Computed values

compound & symmetry & case & theory & computed bandgap [eV] \\
\hline
CuFeBr$_2$I$_2$ & No. 1 & -1% biaxial strain in the (010) plane & r²SCAN & 0.86 \\
ZrTiIr$_6$ & No. 225 & +1.6% uniaxial strain along [001] & LDA & 0.00 \\
K$_2$I$_3$Br & No. 12 & - & HSE & 2.80 \\
CsUAgSe$_3$ & No. 63 & - & r2SCAN+SOC & 0.00 \\
InGa$_2$Sc$_3$N$_6$ & No. 38 & - & HSE & 1.43 \\
PdAu2 & C2/m & -3.6% uniaxial strain along [010], other dimensions held & r²SCAN & 0.00 \\
SrCaCoMoO6 & I-4 & - & GAM & 0.00 \\
Au3BiSe4 & C2/m & - & HSE & 0.00 \\